Computed values

Rb2BiInTe4 [I-42m]; r2SCAN+rVV10; hole mass (in the ab plane): 1.1 m_e; hole mass (along c): 0.26 m_e
LiCuAl2S4 [I-4]; DFT (r2SCAN); hole mass (in the ab plane): 5.0 m_e; hole mass (along c): 8.9 m_e
AuSbTe [C2/c]; r2SCAN+rVV10; hole mass (at 29° from c): 0.18 m_e; hole mass (along b): 0.21 m_e; hole mass (at 29° from the normal to the bc plane): 0.45 m_e
KCuAuBr6 [P1]; r2SCAN+rVV10; hole mass (at 8° from [10−1]): 8.5 m_e; hole mass (at 26° from [110]): 11 m_e
YInMo2O8 [P-3m1]; r2SCAN+U; hole mass (in the ab plane): 6.7 m_e; hole mass (along c): 1.2 m_e
Na3Sr2WO6 [C2/m]; r2SCAN+U; hole mass (along b): 14 m_e; hole mass (at 4° from the normal to the bc plane): 26 m_e
auric fluoride [P6122]; r2SCAN+rVV10; hole mass (in the ab plane): 23 m_e; hole mass (along c): 2.6 m_e
C10H10CuN6O6 [P-1]; r2SCAN+rVV10; hole mass (at 14° from [01−1]): 33 m_e; hole mass (at 12° from a): 46 m_e